Calculated properties

Ca3Pt4Si2 in C2/m, (010) surface, 6.4 Å film by DFT-HSE06 => calculated Eg 0.00 eV
SrGaAlSe4 in P4/nbm, (100) surface, 7.7 Å film by DFT-PBEsol => calculated Eg 2.36 eV
barium strontium chromium oxide (BaSrCrO₄) in P2₁/m, monoclinic, (0 1 0) surface plane, thickness t = 5.8 Å by DFT-HSE06 => calculated Eg 3.08 eV
Hf-Zr-Ti compound Hf₆ZrTi₂ in P6/mmm, hexagonal, (11-20) surface plane, thickness t = 9.7 Å by DFT-HSE06 => calculated Eg 0.00 eV
titanium niobium carbide (Ti₂NbC), (100) thin film, approximately 10 Å thick, indexed in the ordered unit cell, with Cr on the outermost Ti sites by DFT-PBEsol => calculated Eg 0.00 eV
Ba₂MgB₂S₆ in C2/m, monoclinic, (1 0 0) surface plane, thickness t = 9.9 Å by HISS+SOC => calculated Eg 3.22 eV
PuRuB4 in Cmmm by DFT-HSE06 (remark: not the ground state) => calculated Eg 0.00 eV
gadolinium telluride (GdTe₃) in Cmcm, orthorhombic, 2D sheet, 1L by HSE06+D3(BJ) => calculated Eg 0.00 eV